First-principles data

ZrCuGa (#44); DFT (r2SCAN); gallium 4p occupation number per atom 2.6; mean energy of the filled gallium 4p states measured from the Fermi level -2.59 eV
PbMn5Cl12 (C2/m); r²SCAN+U+rVV10; hull distance 31 meV/atom; ρ_calc 3.48 g/cm^3; heat of formation with spin-orbit effects included -1.546 eV atom⁻¹
V2Pd9Ag (P4/mmm); DFT (r2SCAN); average Bader volume of V 10.0 Å³; average Bader volume of Pd 15.9 Å³; average Bader volume of Ag 15.2 Å³
Sr2Cu2ZnAl (#72); DFT (r2SCAN); ΔHf -0.15 eV atom⁻¹
WIr5Ga4 (#123); DFT (r2SCAN); ρλ product along the least favorable axis 14.2 ×10⁻¹⁶ Ω m²
ZrIrPtCu (Pmmm); DFT (r2SCAN); reflectance at a wavelength of 450 nm 62 %; reflectance at a wavelength of 550 nm 61 %; reflectance at a wavelength of 633 nm 60 %; reflectance at a wavelength of 650 nm 60 %
K8CaSe6 (#121); r²SCAN+rVV10; Re(ε) at 633 nm 2.7; optical dielectric constant (imaginary part, 633 nm) 0.09
MnSe (#129); r²SCAN+rVV10; elastic constant C11 57.8 GPa; elastic constant C12 25.6 GPa; elastic constant C13 17.9 GPa; elastic constant C33 19.7 GPa; elastic constant C44 15.2 GPa; elastic constant C66 33.5 GPa
Sc3Ir2Ga (P4/mmm); DFT (r2SCAN); avg. Bader charge (Sc) 1.58 e; avg. Bader charge (Ir) -1.80 e; avg. Bader charge (Ga) -1.14 e
Ba2CuGaS4 (#11); DFT (r2SCAN); bulk-to-shear modulus ratio 1.92; longitudinal wave velocity 4.53 km/s; transverse sound velocity 2.51 km/s; mean sound speed 2.80 km/s; Debye temperature TD 287 K; minimum lattice thermal conductivity 0.63 W/m·K
Y3Ru2Cu (#123); DFT (r2SCAN); Re(ε) at 633 nm -0.85; optical dielectric constant (imaginary part, 633 nm) 17
Sr2Pd4Ga3Sb (P-4m2); DFT (r2SCAN); strontium 4d density of states at the Fermi energy per eV per strontium atom 0.31; palladium 4d density of states at the Fermi energy per eV per palladium atom 0.20; gallium 4s density of states at the Fermi energy per eV per gallium atom 0.075; gallium 4p density of states at the Fermi energy per eV per gallium atom 0.45; antimony 5s density of states at the Fermi energy per eV per antimony atom 0.039; antimony 5p density of states at the Fermi energy per eV per antimony atom 0.35
HfCo2P2 (#139); DFT (r2SCAN); ΔHf -0.84 eV atom⁻¹
LaNiAlN (P4/nmm); DFT (r2SCAN); lanthanum 5d occupation number per atom 1.6; mean energy of the filled lanthanum 5d states measured from the Fermi level -2.94 eV; lanthanum 4f occupation number per atom 0.2; mean energy of the filled lanthanum 4f states measured from the Fermi level -2.39 eV; nickel 3d occupation number per atom 8.9; mean energy of the filled nickel 3d states measured from the Fermi level -1.91 eV
LiYCdCl6 (P-31c); r²SCAN+rVV10; Vzz(Cd) 0.64 ×10²¹ V/m²; (Vxx − Vyy)/Vzz at the Cd site 0.00; Vzz(Cl) -7.38 ×10²¹ V/m²; (Vxx − Vyy)/Vzz at the Cl site 0.62; Cl quadrupolar coupling constant CQ (absolute value) 14.6 MHz; max. NQR freq. (Cl) 7.74 MHz
Mg2MnHfO6 (#146); r²SCAN+U shifted to the HSE06 gap; E_onset (direct absorption, α = 1/μm) 3.71 eV; calculated optical absorption onset relative to Eg 0.11 eV; E_onset (direct absorption, α = 10/μm) 3.76 eV; absorption coefficient at 589 nm from direct transitions 0.00 per μm; ideal solar cell efficiency for a 0.5 μm thick absorber with direct absorption only 0.5 %